## Ti2CoNiIr2Ga2 in P-4m2
r2SCAN meta-GGA results
modulus of elasticity in shear: 64.5 GPa
E-modulus: 176 GPa
Poisson's ratio: 0.36
theoretical density: 11.3 g cm⁻³
bulk modulus −V(∂P/∂V): 211 GPa
elastic anisotropy index Aᵁ: 3.0